We ran r²SCAN on InRhU in P$\bar{6}$2m and found that its sizes of spin moments (with spin-orbit coupling, U) is 1.99 μB.
When NiCd$_2$TeO$_6$ in P2$_1$/c is calculated with r2SCAN+U, the sizes of spin moments (with spin-orbit coupling, Ni) is 1.71 μB.
When Bi2CoTiO6 in P21/c is calculated with r2SCAN+U, the sizes of spin moments (with spin-orbit coupling, Co) is 2.61 μB.
We ran r²SCAN on Pt$_3$IrLa$_2$As$_4$ in P$\bar{4}$m2 and found that its sizes of spin moments (with spin-orbit coupling, Ir) is 0.23 μB and its net spin moment (with spin-orbit coupling) is 0.38 μB per formula unit.
We ran r2SCAN+rVV10 on U$_2$PaRb$_3$Se$_6$ in C2/m and found that its sizes of spin moments (with spin-orbit coupling, Pa) is 1.13 μB and its sizes of spin moments (with spin-orbit coupling, U) is 2.52 μB.
We ran r2SCAN+U on BiMgCrO5 in P21/c and found that its sizes of spin moments (with spin-orbit coupling, Cr) is 0.79 μB and its net spin moment (with spin-orbit coupling) is 0.99 μB per formula unit.
We ran r²SCAN on MgBa$_2$SbO$_6$ in R$\bar{3}$m and found that its sizes of spin moments (with spin-orbit coupling, O) is 0.16 μB and its net spin moment (with spin-orbit coupling) is 1.00 μB per formula unit.
We ran r2SCAN+rVV10 on NpTlNa$_2$Br$_6$ in R3 and found that its sizes of spin moments (with spin-orbit coupling, Np) is 3.63 μB and its net spin moment (with spin-orbit coupling) is 3.88 μB per formula unit.
We ran r²SCAN on YbPS$_4$ in I4$_1$/acd and found that its sizes of spin moments (with spin-orbit coupling, Yb) is 0.57 μB.
When CoSnF6·6H2O in P-1 is calculated with r2SCAN+U+rVV10, the sizes of spin moments (with spin-orbit coupling, Co) is 2.65 μB and the net spin moment (with spin-orbit coupling) is 3.00 μB per formula unit.
When MnHg$_2$CsI$_8$ in P$\bar{1}$ is calculated with r2SCAN+U+rVV10, the sizes of spin moments (with spin-orbit coupling, Mn) is 4.46 μB and the net spin moment (with spin-orbit coupling) is 4.26 μB per formula unit.
When UIrSi3 in I4mm is calculated with r²SCAN, the sizes of spin moments (with spin-orbit coupling, U) is 2.16 μB.
We ran r²SCAN on La6PaO12 in R-3 and found that its sizes of spin moments (with spin-orbit coupling, O) is 0.08 μB and its net spin moment (with spin-orbit coupling) is 0.98 μB per formula unit.
We ran r²SCAN on Hf2FeCu in Fm-3m and found that its sizes of spin moments (with spin-orbit coupling, Hf) is 0.28 μB, its sizes of spin moments (with spin-orbit coupling, Fe) is 1.54 μB and its net spin moment (with spin-orbit coupling) is 0.35 μB per formula unit.
We ran r2SCAN+rVV10 on PuBi$_2$Na$_3$Te$_6$ in C2/m and found that its sizes of spin moments (with spin-orbit coupling, Pu) is 4.79 μB and its net spin moment (with spin-orbit coupling) is 4.86 μB per formula unit.
When Pt$_{12}$PdCo$_3$ in P4/mmm is calculated with r²SCAN, the sizes of spin moments (with spin-orbit coupling, Co) is 2.29 μB, the sizes of spin moments (with spin-orbit coupling, Pt) is 0.23 μB and the net spin moment (with spin-orbit coupling) is 9.30 μB per formula unit.